When an H atom (neighbours In at 1.92 Å (which has 4 O), In at 2.16 Å (5 O); nearest O at 2.53 and 2.68 Å) at an O vacancy holding one H (charge 0; as H on metal; the missing O was bonded to 1 In, 1 Ga and 1 Zn; nearest metals Zn at 1.7 Å, Ga at 1.8 Å, In at 2.3 Å, Zn at 3.4 Å and Zn at 3.5 Å) in amorphous In-Ga-Zn oxide (In:Ga:Zn = 5:1:6) is calculated with LAK on r2SCAN geometries (remark: a learned potential made the glass; it may ionize in a larger cell; this form is never the stable one in HSE06), the net s spin on the atom (in its PAW sphere) is 0.017 electrons. When Ti on Hf's site next to Y on Hf's site in HfSiO4 [I41/amd] (charge 0, spin 1/2, about C1 symmetry, nucleus: Ti with 8 O at 1.96 to 2.57 Å, part of the defect, 2.18 Å from the atom with the most spin) is calculated with r2SCAN on HSE06 geometries (remark: not checked against measurements), the quadrupole coupling eQVzz/h of ⁴⁷Ti is 31.1 MHz. We ran hybrid DFT (HSE06) on an Al vacancy near the interface of Al₀.₅Ga₀.₅N strained in-plane to the GaN(0001) lattice (in Al₀.₅Ga₀.₅N, 6.0 Å from interface 2 (GaN (0001̄), N face, against Al₀.₅Ga₀.₅N), 4 N neighbours) (remark: one site in one model; a metastable level; the defect moves or rebonds away from this site; not converged with the cell's size; this method missed its lab check) and found that its transition level above valence band of GaN (+3/+2) is 0.89 eV, its transition level below conduction band of GaN (+3/+2) is 2.32 eV, its transition level above valence band of Al0.5Ga0.5N (+3/+2) is 1.36 eV and its transition level below conduction band of Al0.5Ga0.5N (+3/+2) is 2.79 eV. When diffusion of Zn along the Rh(111)–α-Al₂O₃(0001) coincidence boundary, Al₂O₃ being Al-terminated (3:1 coincidence cell, rotation angle 30°, Al₂O₃ strained by -2.2% and -2.2%) is calculated with RPBE (remark: the same calculation in r2SCAN missed its lab check; an idealized interface; the cell's two interfaces act on each other across the thin layer), the migration barrier of the pair of substitutional Zn and a vacancy on Rh sites (along [-101]) is 1.49 eV and the migration barrier of the pair of substitutional Zn and a vacancy on Rh sites (along [1-21]) is 1.49 eV.